DFT results

PdNiSn2 (space group Pmn21) by rSCAN -> near-Fermi-level density of states (DOS, window half-width ≈ 0.2 eV) 0.256 states/eV per atom
PtNi3Si4 (space group R3) by WC -> near-Fermi-level density of states (DOS, window half-width ≈ 0.2 eV) 0.404 states/eV per atom
InAlBi2 (space group R-3m), uniaxial strain ∥ [0001]: +3% by AM05 -> near-Fermi-level density of states (DOS, window half-width ≈ 0.2 eV) 0.592 states/eV per atom, avg. Fermi velocity vF 8.214 10⁵ m/s
InScN2 (space group P4/mmm), cell parameters taken from YScN2 by DFT-PBEsol (remark: doubtful) -> near-Fermi-level density of states (DOS, window half-width ≈ 0.2 eV) 0.011 states/eV per atom
HgGa3 (space group P63/mmc) by DFT-r2SCAN (remark: doubtful) -> near-Fermi-level density of states (DOS, window half-width ≈ 0.2 eV) 0.327 states/eV per atom
CeAu4Si2 (space group Cmmm) by DFT-r2SCAN (remark: doubtful) -> near-Fermi-level density of states (DOS, window half-width ≈ 0.2 eV) 0.380 states/eV per atom, spin polarization P close to the Fermi level 18.04 %
Fe3PtPdNi (space group Pmm2) by revPBE -> near-Fermi-level density of states (DOS, window half-width ≈ 0.2 eV) 0.586 states/eV per atom, spin polarization P close to the Fermi level -47.08 %, maximum local spin moment 2.975 μ_B
VReS4 (space group P-6m2), at 6 GPa by vdW-DF-C09 -> near-Fermi-level density of states (DOS, window half-width ≈ 0.2 eV) 0.706 states/eV per atom
HfTaCN (space group P4/mmm) by DFT-PBE -> near-Fermi-level density of states (DOS, window half-width ≈ 0.2 eV) 0.327 states/eV per atom, avg. Fermi velocity vF 8.800 10⁵ m/s
PdAu2In3 (space group R3m), +0.5% biaxial strain in the (0001) plane by DFT-PBE -> near-Fermi-level density of states (DOS, window half-width ≈ 0.2 eV) 0.410 states/eV per atom, ⟨σ∥⟩ (tension positive) 0.449 GPa
rock-salt SnSb (space group Fm-3m) by LAK (remark: doubtful) -> near-Fermi-level density of states (DOS, window half-width ≈ 0.2 eV) 0.428 states/eV per atom
TaNi3Cu3Ga (space group Pmmm), P = 12 GPa by revTPSS -> near-Fermi-level density of states (DOS, window half-width ≈ 0.2 eV) 0.894 states/eV per atom
Pd4ZnPb (space group P-6m2) by LDA (VWN) -> near-Fermi-level density of states (DOS, window half-width ≈ 0.2 eV) 0.395 states/eV per atom
TiWAl6 (space group P4/mmm), biaxially strained by -1.6% in the (001) plane by WC -> near-Fermi-level density of states (DOS, window half-width ≈ 0.2 eV) 0.324 states/eV per atom
GaAlO3 (space group Pm-3m) by revPBE+D3 -> near-Fermi-level density of states (DOS, window half-width ≈ 0.2 eV) 0.420 states/eV per atom
IrCu3N (space group Pm-3m) by DFT-PBEsol -> near-Fermi-level density of states (DOS, window half-width ≈ 0.2 eV) 0.729 states/eV per atom
Sn (space group P63/mmc) by DFT-PBE (remark: doubtful) -> near-Fermi-level density of states (DOS, window half-width ≈ 0.2 eV) 0.052 states/eV per atom
Be2YNbSi2 (space group P-3m1), +2% biaxial strain in the (0001) plane by DFT-PBEsol -> near-Fermi-level density of states (DOS, window half-width ≈ 0.2 eV) 0.217 states/eV per atom, strain energy 10.19 meV atom⁻¹, ⟨σ∥⟩ (tension positive) 5.540 GPa
TaWAs2 (space group Pmm2), -1.5% uniaxial strain along [001] by DFT-r2SCAN -> near-Fermi-level density of states (DOS, window half-width ≈ 0.2 eV) 0.368 states/eV per atom, avg. Fermi velocity vF 4.775 10⁵ m/s
NbMo (space group Cmmm), P = 4 GPa by DFT-r2SCAN -> near-Fermi-level density of states (DOS, window half-width ≈ 0.2 eV) 0.597 states/eV per atom, avg. Fermi velocity vF 7.879 10⁵ m/s
Pd2Ni2GeSi3 (space group Pm) by WC -> near-Fermi-level density of states (DOS, window half-width ≈ 0.2 eV) 0.304 states/eV per atom
NiAl3 (space group R-3m), biaxially strained by +1.5% in the (0001) plane by DFT-PBE -> near-Fermi-level density of states (DOS, window half-width ≈ 0.2 eV) 0.320 states/eV per atom
KLaRu2Se6 (space group P4/mmm) by DFT-PBEsol -> near-Fermi-level density of states (DOS, window half-width ≈ 0.2 eV) 1.105 states/eV per atom, spin polarization P close to the Fermi level -2.59 %, maximum local spin moment 0.550 μ_B
LaAg2 (space group Imma) by DFT-PBEsol -> near-Fermi-level density of states (DOS, window half-width ≈ 0.2 eV) 0.812 states/eV per atom